PW91 run on Ge3SiO8 (space group P2/m) finished: hole conductivity effective mass (directional harmonic mean) = 1.338 m₀
DFT (PBEsol) run on Al2PAs (space group P3m1), -4.5% (11-20) biaxial strain, out-of-plane dimension fixed finished: hole conductivity effective mass (directional harmonic mean) = 0.404 m₀, strain energy E_s = 56.16 meV atom⁻¹, mean in-plane stress σ_∥ (positive = tensile) = -9.841 GPa
PW91 run on Y3In2Al3N8 (space group Cm) (remark: doubtful) finished: hole conductivity effective mass (directional harmonic mean) = 0.730 m₀
DFT (PBEsol) run on ZnPbS2 (space group Pmmn) finished: hole conductivity effective mass (directional harmonic mean) = 0.298 m₀
DFT (PBE) run on Cd2SnGeO6 (space group R3) finished: hole conductivity effective mass (directional harmonic mean) = 2.030 m₀
GFN1-xTB (tight binding) run on SnSi3Ge4 (space group P-4m2) (remark: doubtful: the gap is so narrow that the bands may be inverted) finished: hole conductivity effective mass (directional harmonic mean) = 0.128 m₀
DFT-LDA run on zinc cadmium selenide Zn2CdSe3 (space group Cmc21), using the Zn2CdS3 cell parameters finished: hole conductivity effective mass (directional harmonic mean) = 0.259 m₀
GFN1-xTB (tight binding) run on W2Mo2S7Se (space group P3m1), (0001) biaxial strain, ε = -1.5% finished: hole conductivity effective mass (directional harmonic mean) = 0.877 m₀, strain energy E_s = 5.248 meV atom⁻¹, mean in-plane stress σ_∥ (positive = tensile) = -3.296 GPa